YPd2Cu (space group I4/mmm, tetragonal); DFT-r2SCAN; Y-site Vzz: -3.60 ×10²¹ V/m²; EFG asymmetry (Y): 0.00; Pd-site Vzz: 9.99 ×10²¹ V/m²; EFG asymmetry (Pd): 0.00; magnitude of the Pd quadrupole coupling constant: 160 MHz; highest-frequency Pd NQR line: 47.9 MHz
Ba8P4OF2 (space group I4/mmm, tetragonal); r²SCAN+rVV10; number of electrons in occupied 2p states per F atom: 5.6; F 2p-band center vs. VBM (occupied states): -6.70 eV